{"formula": "Pt2PdV", "sg": "P4/mmm", "xc": "optB86b-vdW+SOC", "net magnetization [μB per atom]": 0.31}
{"formula": "Cu2ScO4", "sg": "I4_1/a", "xc": "HISS", "net magnetization [μB per atom]": 0.14}
{"formula": "NiMgO2", "sg": "Pmmm", "xc": "PBEsol+U", "net magnetization [μB per atom]": 0.00}
{"formula": "Ni3Rh", "sg": "I4/mmm", "case": "on the lattice of CoNi3", "xc": "PBEsol", "net magnetization [μB per atom]": 0.55}
{"formula": "Sc4HfTiIn6", "sg": "I4/mmm", "xc": "HISS", "net magnetization [μB per atom]": 0.16}
{"formula": "Sn2Al3RhTi3", "sg": "P-62m", "case": "on the lattice of Sc3RhAl3Sn2", "xc": "LDA", "net magnetization [μB per atom]": 0.00}
{"formula": "FeO", "sg": "Cmc2_1", "case": "on the lattice of CoO", "xc": "HSEsol", "net magnetization [μB per atom]": 0.00}
{"formula": "MnV2S4", "sg": "P-1", "case": "on the lattice of MnCr2S4", "xc": "PBEsol", "net magnetization [μB per atom]": 0.00}
{"formula": "MgV2F6", "sg": "C2/m", "xc": "HISS", "remark": "not the ground state", "net magnetization [μB per atom]": 0.67}
{"formula": "RuCs2ClBr5", "sg": "I4mm", "xc": "vdW-DF2", "net magnetization [μB per atom]": 0.22}
{"formula": "IrFeRbAs2", "sg": "I-4m2", "xc": "optB88-vdW+SOC", "net magnetization [μB per atom]": 0.08}
{"formula": "Ni2CuCo", "sg": "P2/m", "xc": "HSE06", "remark": "doubtful: the cell isn't fully relaxed", "net magnetization [μB per atom]": 0.91}
{"formula": "TiCrAs2", "sg": "P-3m1", "xc": "HSE06", "net magnetization [μB per atom]": 0.00}
{"formula": "InCoIrTi", "sg": "F-43m", "case": "on the lattice of ScIrCoIn", "xc": "OFR2", "net magnetization [μB per atom]": 0.26}
{"formula": "NiLiMg2", "sg": "P4/mmm", "case": "on the lattice of Mg2PdNi", "xc": "WC", "net magnetization [μB per atom]": 0.00}
{"formula": "Ba2FeTaO6", "sg": "Fm-3m", "case": "on the lattice of Ba2AlTaO6", "xc": "r2SCAN+rVV10", "net magnetization [μB per atom]": 0.50}
{"formula": "HgMn5S2Te4", "sg": "P3m1", "case": "on the lattice of Cd5HgS2Te4", "xc": "HISS", "net magnetization [μB per atom]": 2.08}
{"formula": "NiCu2Ir2", "sg": "R-3m", "case": "on the lattice of Ir2Cu2Pd", "xc": "HSE03", "net magnetization [μB per atom]": 0.17}
{"formula": "Al2Fe3Si", "sg": "P4/mmm", "xc": "r²SCAN", "net magnetization [μB per atom]": 0.38}
{"formula": "Al6Ga2Fe", "sg": "P-62m", "xc": "HSE06", "net magnetization [μB per atom]": 0.05}
{"formula": "rhombohedral FeLaO3", "sg": "R-3c", "lab value": "FeLaO3 (orthorhombic perovskite, Pnma): saturation moment per atom = 0.0088 μB (single crystal, in a saturating field, weak ferromagnetic moment of canted antiferromagnet)", "xc": "sX-LDA", "net magnetization [μB per atom]": 1.00}
{"formula": "Fe2Sr2OSe2F2", "sg": "I4/mmm", "xc": "PBEsol", "net magnetization [μB per atom]": 0.85}
{"formula": "D019 Co3W", "sg": "P6_3/mmc", "xc": "WC", "net magnetization [μB per atom]": 0.21}
{"formula": "CdZn2CoMg2", "sg": "C2/m", "xc": "r²SCAN", "net magnetization [μB per atom]": 0.22}
{"formula": "MnCu2SiSe4", "sg": "Fmm2", "xc": "PBEsol", "net magnetization [μB per atom]": 0.00}
{"formula": "Mn3Nb2Ge", "sg": "R-3m", "xc": "HSE06", "net magnetization [μB per atom]": 1.97}
{"formula": "Co2YP2", "sg": "I4/mmm", "case": "-2.4% biaxial strain in the (100) plane", "xc": "revTPSS", "net magnetization [μB per atom]": 0.27}
{"formula": "TiRhCoNi", "sg": "Pmmm", "xc": "r2SCAN+rVV10", "net magnetization [μB per atom]": 0.41}
{"formula": "Zn2Fe2Ge", "sg": "P-3m1", "xc": "LDA", "net magnetization [μB per atom]": 0.70}
{"formula": "TaNb2Co6Ga3", "sg": "Immm", "xc": "HSE06", "net magnetization [μB per atom]": 0.53}
{"formula": "Pt2Co3", "sg": "R-3m", "xc": "r²SCAN", "net magnetization [μB per atom]": 1.27}
{"formula": "Mn3Nb2Ti", "sg": "P4/mmm", "case": "+1% uniaxial strain along [100], other dimensions held", "xc": "AM05", "net magnetization [μB per atom]": 0.08}